Simulation summary

Formula & Space group & Case & Method & Density [g/cm³] & Mean distance to the nearest neighbour [Å] & Lattice constant a [Å] & Mean distance from Nb to its 6 nearest neighbours [Å] & Mean distance from Ta to its 6 nearest neighbours [Å] \\
\hline
K2TaNbO6 & Fm-3m & 1:1 superlattice & DFT-PBE & 5.696 & 2.180 & 8.054 & 2.012 & 2.015 \\